Computed values

one Hf atom on a substrate-free 1T-HfSe2 single layer with an isolated Se vacancy in the upper atomic plane of Se, saddle-point geometry for through-sheet diffusion by r²SCAN+rVV10 (remark: the spin state depends on the k-mesh) => Hirshfeld moment on Hf 0.29 μ_B, total magnetic moment 0.0 μ_B